Calculated properties

Pt(111) (clean surface), tetrakis(dimethylamido)molybdenum adsorbed, 1.07 nm² cell / r2SCAN+rVV10 / change in surface dipole moment per simulation cell upon adsorption (positive when its positive end faces outward): 1.43 e Å / Δφ on adsorption: -2.43 eV / zero-point energy correction to the adsorption energy: 0.15 eV / harmonic adsorption entropy at 250 °C and 1 bar: -291 J/(mol K)
Mo(110) (clean surface), 1,3-dimethylimidazol-2-ylidene adsorbed, 1.12 nm² cell / r2SCAN+rVV10 / change in surface dipole moment per simulation cell upon adsorption (positive when its positive end faces outward): 0.74 e Å / Δφ on adsorption: -1.23 eV / zero-point energy correction to the adsorption energy: -0.03 eV / harmonic adsorption entropy at 250 °C and 1 bar: -211 J/(mol K)
bare TiSi<sub>2</sub>(001) in the C54 phase, RuO4 adsorbed, 1.57 nm² cell / r2SCAN+rVV10 (remark: includes a rearrangement of the surface; the adsorbed molecule has a nearly broken bond; the slab has a lower form) / change in surface dipole moment per simulation cell upon adsorption (positive when its positive end faces outward): -0.49 e Å / Δφ on adsorption: 0.54 eV / zero-point energy correction to the adsorption energy: 0.03 eV / harmonic adsorption entropy at 250 °C and 1 bar: -185 J/(mol K)
a-Al<sub>2</sub>O<sub>3</sub> with a surface OH coverage of 7.2 per nm², phenylphosphonic acid adsorbed, 1.11 nm² cell / r2SCAN+rVV10 (remark: includes a surface proton's move; one patch of a glass that a learned potential made; the slab has a lower form) / change in surface dipole moment per simulation cell upon adsorption (positive when its positive end faces outward): 0.31 e Å / zero-point energy correction to the adsorption energy: 0.04 eV / harmonic adsorption entropy at 250 °C and 1 bar: -239 J/(mol K)
a-HfO<sub>2</sub> with a surface OH coverage of 6.7 per nm², H2O adsorbed on a full inhibitor layer of acetic acid (bound by AcOH + OH* → C2H3O2* + H2O; 6.7 per nm²), 1.19 nm² cell / r2SCAN+rVV10 (remark: one patch of a glass that a learned potential made) / change in surface dipole moment per simulation cell upon adsorption (positive when its positive end faces outward): -0.21 e Å / zero-point energy correction to the adsorption energy: 0.11 eV
Ru(0001) (clean surface), tetrakis(dimethylamido)titanium adsorbed, 1.01 nm² cell / r2SCAN+rVV10 (remark: crowded by its periodic images) / change in surface dipole moment per simulation cell upon adsorption (positive when its positive end faces outward): 1.06 e Å / Δφ on adsorption: -1.94 eV / zero-point energy correction to the adsorption energy: 0.04 eV / harmonic adsorption entropy at 250 °C and 1 bar: -303 J/(mol K)
model native oxide of Cu: Cu<sub>2</sub>O(100), bridging OH coverage 5.6 per nm², WCl5 adsorbed, 1.43 nm² cell / r2SCAN+rVV10 (remark: a lower, reacted state exists; an electron probably moves on adsorption; includes a rearrangement of the surface) / change in surface dipole moment per simulation cell upon adsorption (positive when its positive end faces outward): -0.93 e Å / zero-point energy correction to the adsorption energy: 0.01 eV / harmonic adsorption entropy at 250 °C and 1 bar: -187 J/(mol K)
wurtzite CoO(0001) with 5.7 bridging OH per nm² (a model of cobalt's native oxide), H2 adsorbed on a full inhibitor layer of acetic acid (bound by AcOH + OH* → C2H3O2* + H2O; 5.7 per nm²), 1.40 nm² cell / r2SCAN+rVV10 / change in surface dipole moment per simulation cell upon adsorption (positive when its positive end faces outward): -0.02 e Å / zero-point energy correction to the adsorption energy: 0.07 eV / harmonic adsorption entropy at 250 °C and 1 bar: -86 J/(mol K)
AlN(0001) with every outermost Al atom capped, 75% by NH<sub>2</sub> and 25% by NH<sub>3</sub>, dicarbonyl(methylcyclopentadienyl)(nitrosyl)molybdenum adsorbed, 1.00 nm² cell / r2SCAN+rVV10 (remark: the polar slab has an unscreened field) / change in surface dipole moment per simulation cell upon adsorption (positive when its positive end faces outward): 0.04 e Å / zero-point energy correction to the adsorption energy: 0.01 eV / harmonic adsorption entropy at 250 °C and 1 bar: -188 J/(mol K)
a-Si<sub>3</sub>N<sub>4</sub> with an areal density of 4.3 per nm² for NH<sub>2</sub> and 4.3 per nm² for NH, bis(ethylcyclopentadienyl)ruthenium adsorbed, 1.16 nm² cell / r2SCAN+rVV10 (remark: crowded by its periodic images; one patch of a glass that a learned potential made; the slab has a lower form) / change in surface dipole moment per simulation cell upon adsorption (positive when its positive end faces outward): 0.03 e Å / zero-point energy correction to the adsorption energy: 0.02 eV / harmonic adsorption entropy at 250 °C and 1 bar: -185 J/(mol K)
a-SiO<sub>2</sub> with a surface OH coverage of 4.1 per nm², H2O adsorbed on a full inhibitor layer of 2,2,6,6-tetramethyl-3,5-heptanedione (enol) (bound by Hthd + OH* → C11H19O2* + H2O; 1.4 per nm²), 1.45 nm² cell / r2SCAN+rVV10 (remark: one patch of a glass that a learned potential made; the reference surface relaxed to a lower form; the slab has a lower form) / change in surface dipole moment per simulation cell upon adsorption (positive when its positive end faces outward): -0.07 e Å / zero-point energy correction to the adsorption energy: 0.08 eV / harmonic adsorption entropy at 250 °C and 1 bar: -131 J/(mol K)
Cu(111) (clean surface), acetone adsorbed, 0.88 nm² cell / r2SCAN+rVV10 / change in surface dipole moment per simulation cell upon adsorption (positive when its positive end faces outward): 0.67 e Å / Δφ on adsorption: -1.36 eV / zero-point energy correction to the adsorption energy: 0.01 eV / harmonic adsorption entropy at 250 °C and 1 bar: -142 J/(mol K)
W(110) (clean surface), 1,3-dimethylimidazol-2-ylidene adsorbed, 1.13 nm² cell / r2SCAN+rVV10 / change in surface dipole moment per simulation cell upon adsorption (positive when its positive end faces outward): 0.85 e Å / Δφ on adsorption: -1.36 eV / zero-point energy correction to the adsorption energy: -0.02 eV / harmonic adsorption entropy at 250 °C and 1 bar: -215 J/(mol K)
amorphous Ta<sub>2</sub>O<sub>5</sub> with an OH density of 4.7 per nm², holding the product of O-H* + MoO<sub>2</sub>Cl<sub>2</sub> → O-MoO<sub>2</sub>Cl* + HCl, H2 adsorbed, 1.27 nm² cell / r2SCAN+rVV10 (remark: one patch of a glass that a learned potential made; the precursor's own reaction is doubtful; the reference surface relaxed to a lower form; the slab has a lower form) / change in surface dipole moment per simulation cell upon adsorption (positive when its positive end faces outward): -0.01 e Å / zero-point energy correction to the adsorption energy: 0.07 eV / harmonic adsorption entropy at 250 °C and 1 bar: -76 J/(mol K)
TiN(111), with a full layer of O in the places of the next N, and H on one O in three, carrying the product of O-H* + RuCp2 → O-Ru(C5H5)* + CpH, H2 adsorbed, 0.93 nm² cell / r2SCAN+rVV10 / change in surface dipole moment per simulation cell upon adsorption (positive when its positive end faces outward): -0.01 e Å / Δφ on adsorption: 0.02 eV / zero-point energy correction to the adsorption energy: 0.07 eV / harmonic adsorption entropy at 250 °C and 1 bar: -80 J/(mol K)
a-WO<sub>3</sub> with 4.1 OH/nm² (W native oxide model), bis(cyclopentadienyl)ruthenium adsorbed, 1.46 nm² cell / r2SCAN+rVV10 (remark: one patch of a glass that a learned potential made) / change in surface dipole moment per simulation cell upon adsorption (positive when its positive end faces outward): 0.59 e Å / zero-point energy correction to the adsorption energy: 0.05 eV / harmonic adsorption entropy at 250 °C and 1 bar: -171 J/(mol K)
native oxide of molybdenum, modeled as amorphous MoO<sub>3</sub> with 4.1 OH per nm², acetic acid adsorbed, 1.46 nm² cell / r2SCAN+rVV10 (remark: one patch of a glass that a learned potential made) / change in surface dipole moment per simulation cell upon adsorption (positive when its positive end faces outward): 0.39 e Å / zero-point energy correction to the adsorption energy: 0.05 eV / harmonic adsorption entropy at 250 °C and 1 bar: -178 J/(mol K)
bare Co(0001), WCl5 adsorbed, 0.84 nm² cell / r2SCAN+rVV10 (remark: its electronic state is in doubt) / change in surface dipole moment per simulation cell upon adsorption (positive when its positive end faces outward): -0.16 e Å / Δφ on adsorption: 0.33 eV / zero-point energy correction to the adsorption energy: 0.01 eV / harmonic adsorption entropy at 250 °C and 1 bar: -194 J/(mol K)
a-TiO<sub>2</sub> with a surface OH coverage of 4.1 per nm², tricarbonyl(trimethylenemethane)ruthenium adsorbed, 1.46 nm² cell / r2SCAN+rVV10 (remark: one patch of a glass that a learned potential made) / change in surface dipole moment per simulation cell upon adsorption (positive when its positive end faces outward): -0.06 e Å / zero-point energy correction to the adsorption energy: 0.02 eV / harmonic adsorption entropy at 250 °C and 1 bar: -177 J/(mol K)
hydroxylated m-ZrO<sub>2</sub>(-111), bridging OH coverage 4.5 nm⁻², H2O adsorbed on a full inhibitor layer of aniline (bound by aniline + OH* → C6H6N* + H2O; 2.3 per nm²), 1.33 nm² cell / r2SCAN+rVV10 / change in surface dipole moment per simulation cell upon adsorption (positive when its positive end faces outward): 0.20 e Å / zero-point energy correction to the adsorption energy: 0.12 eV / harmonic adsorption entropy at 250 °C and 1 bar: -147 J/(mol K)
bare WC(0001), ending in W, tetrakis(dimethylamido)hafnium adsorbed, 0.88 nm² cell / r2SCAN+rVV10 / change in surface dipole moment per simulation cell upon adsorption (positive when its positive end faces outward): 0.95 e Å / Δφ on adsorption: -1.96 eV / zero-point energy correction to the adsorption energy: 0.04 eV / harmonic adsorption entropy at 250 °C and 1 bar: -312 J/(mol K)